Simulation summary

compound, system, theory, remark, result
wurtzite-type GaN with gadolinium substituted on 8.33% of the cation sites, "(0001) film, biaxial strain ε = 0%, one Ga₄₄Gd₄N₄₈ quasirandom cell, no domain walls", DFT (r2SCAN), the same calculation in r2SCAN+rVV10 missed its lab check, "effective piezoelectric coefficient d33,f of a clamped film along the film normal 2.94 pm/V"
polar orthorhombic (space group No. 29) ZrO₂ co-substituted with Al (12.5% of cation sites) and Ti (6.25% of cation sites) plus compensating O-site vacancies (3.12% of O sites), "fully relaxed, one Zr₂₆Al₄Ti₂O₆₂ special quasirandom structure (SQS), single-domain, x_1 along the long axis and x_3 along P, with P referenced to fluorite", DFT (LDA), not checked against measurements, "d33,f with in-plane substrate clamping, along c -6.43 pm/V"
"Pca2₁ HfO₂ with 6.25% Gd on cation sites, compensated by vacancies on 1.56% of O sites", "(111) film, +2% biaxial strain, Hf₃₀Gd₂O₆₃ SQS cell, single domain, axis 1 = long axis, axis 3 ∥ P (fluorite reference)", DFT-PBEsol, not checked against measurements, "effective piezoelectric coefficient d33,f of a clamped film along the film normal -0.05 pm/V"
AlN (wurtzite), "(0001) film, +3% biaxial strain, single-domain", DFT (LDA), not checked against measurements, "effective piezoelectric coefficient d33,f of a clamped film along the film normal 8.44 pm/V"
"Pca2₁ HfO₂ with 3.12% Sr on cation sites, compensated by vacancies on 1.56% of O sites", "(001) film, -1% biaxial strain, Hf₃₁SrO₆₃ SQS cell, single domain, axis 1 = long axis, axis 3 ∥ P (fluorite reference)", r²SCAN+rVV10, not checked against measurements, "effective piezoelectric coefficient d33,f of a clamped film along the film normal -2.83 pm/V"
"wz-Al₀.₇₅Sc₀.₂₅N with Hf and compensating vacancies on 6.25% and 2.08% of the cation lattice sites, respectively", "(0001) film, biaxial strain ε = -3%, one Al₃₂Sc₁₂Hf₃N₄₈ quasirandom cell, no domain walls", DFT (LDA), the same calculation in r2SCAN+rVV10 missed its lab check, "effective piezoelectric coefficient d33,f of a clamped film along the film normal 8.53 pm/V"
wurtzite-type ZnO with magnesium substituted on 50% of the cation sites, "(0001) film, biaxial strain ε = -3%, one Zn₂₄Mg₂₄O₄₈ quasirandom cell, no domain walls", DFT (LDA), the same calculation in r2SCAN+rVV10 missed its lab check, "effective piezoelectric coefficient d33,f of a clamped film along the film normal 4.20 pm/V"
polar Pca2₁ ZrO₂ with cation-site fractions of 6.25% Y and 6.25% Ta, "(001) film, -2% biaxial strain, Zr₂₈Y₂Ta₂O₆₄ SQS cell, single domain, axis 1 = long axis, axis 3 ∥ P (fluorite reference)", r²SCAN+rVV10, not checked against measurements, "effective piezoelectric coefficient d33,f of a clamped film along the film normal -2.61 pm/V"
Pca2₁ Hf₀.₅Zr₀.₅O₂ with an uncompensated oxygen-vacancy concentration of 3.12% of the O sublattice, "(111) film, -2% biaxial strain, Hf₁₆Zr₁₆O₆₂ SQS cell, single domain, axis 1 = long axis, axis 3 ∥ P (fluorite reference)", DFT (r2SCAN), not checked against measurements, "effective piezoelectric coefficient d33,f of a clamped film along the film normal -3.95 pm/V"
"Pca2₁ ZrO₂ with 3.12% Ca on cation sites, compensated by vacancies on 1.56% of O sites", "(001) film, -3% biaxial strain, Zr₃₁CaO₆₃ SQS cell, single domain, axis 1 = long axis, axis 3 ∥ P (fluorite reference)", DFT (r2SCAN), not checked against measurements; functionals disagree widely, "effective piezoelectric coefficient d33,f of a clamped film along the film normal -0.60 pm/V"
wurtzite-type Al₀.₆₇Sc₀.₃₃N with gallium substituted on 8.33% of the cation sites, "(0001) film, biaxial strain ε = -2%, one Al₂₈Sc₁₆Ga₄N₄₈ quasirandom cell, no domain walls", DFT-PBEsol, the same calculation in r2SCAN+rVV10 missed its lab check, "effective piezoelectric coefficient d33,f of a clamped film along the film normal 7.34 pm/V"
"Pca2₁ Hf₀.₅Zr₀.₅O₂ with 6.25% Lu on cation sites, compensated by vacancies on 1.56% of O sites", "(001) film, -2% biaxial strain, Hf₁₅Zr₁₅Lu₂O₆₃ SQS cell, single domain, axis 1 = long axis, axis 3 ∥ P (fluorite reference)", r²SCAN+rVV10, not checked against measurements, "effective piezoelectric coefficient d33,f of a clamped film along the film normal -1.92 pm/V"
wurtzite-type AlN with boron substituted on 4.17% of the cation sites, "(0001) film, biaxial strain ε = 0%, one Al₄₆B₂N₄₈ quasirandom cell, no domain walls", r²SCAN+rVV10, this method missed its lab check, "effective piezoelectric coefficient d33,f of a clamped film along the film normal 3.74 pm/V"
Sr/Hf co-substituted wurtzite GaN with cation-site fractions of 25% Sr and 25% Hf, "zero stress, one Ga₂₄Sr₁₂Hf₁₂N₄₈ special quasirandom structure (SQS), single-domain", DFT (r2SCAN), the same calculation in r2SCAN+rVV10 missed its lab check, "d33,f with in-plane substrate clamping, along c 9.39 pm/V"
wurtzite Al0.75Sc0.25N with Ga on 8.33% of the cation sites, "(0001) film at -1% biaxial strain, one quasi-random Al32Sc12Ga4N48 cell, single domain", DFT-PBEsol, the same calculation in r2SCAN+rVV10 missed its lab check, "effective piezoelectric coefficient d33,f of a clamped film along the film normal 7.32 pm/V"
Ca/Ti co-substituted wurtzite AlN with cation-site fractions of 8.33% Ca and 8.33% Ti, "(0001) film, biaxial strain ε = +3%, one Al₄₀Ca₄Ti₄N₄₈ quasirandom cell, no domain walls", DFT-PBEsol, the same calculation in r2SCAN+rVV10 missed its lab check, "effective piezoelectric coefficient d33,f of a clamped film along the film normal 13.85 pm/V"